First-principles data

## TiNb₅C₄ [C2/m]
DFT-r2SCAN results
critical temperature for superconductivity with Coulomb parameter μ* = 0.10: 0.45 K
critical temperature for superconductivity with Coulomb parameter μ* = 0.16: 0.00 K